First-principles data

Calculations on the (010) Pb$_6$S$_2$SeTe$_3$ surface [C2/m] (d$_{slab}$ = 19.7 Å) with HISS yield an ionization potential of 4.94 eV.
Calculations on the (0001) Ag$_3$Zn$_3$In surface [P6$_3$/m] (d$_{slab}$ = 9.3 Å) with HSE12s (remark: doubtful) yield an electronic DOS in a window of about ±0.2 eV centered on the Fermi energy of 0.329 states/eV per atom.